B1 magnesium monoxide, Ti–H defect pair (Ti_Mg–H_i), charge 0, spin 1/2, about Cs symmetry, nucleus: O with 1 H at 2.01 Å, 5 Mg at 2.01 to 2.26 Å and 1 Ti at 2.15 Å, 2.15 Å from the atom with the most spin, mean of 2 alike by r2SCAN on HSE06 geometries (remark: in a test radical the isotropic part was over 25% off the all-electron value) → isotropic hyperfine interaction with the oxygen-17 nucleus 2.44 MHz, ¹⁷O dipolar hyperfine coupling T (A∥ = a_iso + 2T) -3.06 MHz
monoclinic ZrO2 (P21/c), W on Zr's site, charge +1, spin 1/2, about C1 symmetry, nucleus: O with 1 W at 2.02 Å and 2 Zr at 2.10 Å, 2.02 Å from the atom with the most spin by PBEsol on HSE06 geometries → isotropic hyperfine interaction with the oxygen-17 nucleus 1.34 MHz, ¹⁷O dipolar hyperfine coupling T (A∥ = a_iso + 2T) -2.86 MHz, CQ(¹⁷O) -2.26 MHz, net spin within the atom's Voronoi cell 0.024 electrons
θ-aluminum(III) oxide (C2/m), N–H defect pair (N_O–H_i), charge -1, spin 1/2, on the O site with 3 Al at a mean 1.83 Å, about Cs symmetry, nucleus: O with 4 Al at 1.84 to 2.00 Å, 2.38 Å from the atom with the most spin, mean of 2 alike by DD-PBE0 on HSE06 geometries (remark: this charge is never the stable one) → isotropic hyperfine interaction with the oxygen-17 nucleus -55.0 MHz, ¹⁷O dipolar hyperfine coupling T (A∥ = a_iso + 2T) -4.14 MHz, CQ(¹⁷O) -0.71 MHz, net spin within the atom's Voronoi cell 0.034 electrons
baddeleyite-type hafnium(IV) oxide, Ca–S defect pair (Ca_Hf–S_O), charge -1, spin 1/2, on the O site with 3 Hf at a mean 2.08 Å, about C1 symmetry, nucleus: O with 3 Hf at 2.09 to 2.20 Å and 1 Ca at 2.35 Å, 2.94 Å from the atom with the most spin by DD-PBE0 on HSE06 geometries (remark: this charge is never the stable one) → isotropic hyperfine interaction with the oxygen-17 nucleus -13.3 MHz, ¹⁷O dipolar hyperfine coupling T (A∥ = a_iso + 2T) -5.54 MHz, CQ(¹⁷O) 0.64 MHz, net spin within the atom's Voronoi cell 0.037 electrons
ordered Hf0.5Zr0.5O2 (Pc), Al–Y defect pair (Al_Zr–Y_Hf), polar orthorhombic phase, Hf and Zr in alternate (001) planes, charge -1, spin 1/2, about C1 symmetry, nucleus: O with 1 Al at 2.00 Å, 1 Zr at 2.06 Å and 1 Hf at 2.17 Å, 2.47 Å from the atom with the most spin by DD-PBE0 on HSE06 geometries (remark: this charge is never the stable one) → isotropic hyperfine interaction with the oxygen-17 nucleus -21.8 MHz, ¹⁷O dipolar hyperfine coupling T (A∥ = a_iso + 2T) -18.1 MHz, CQ(¹⁷O) -1.48 MHz, net spin within the atom's Voronoi cell 0.106 electrons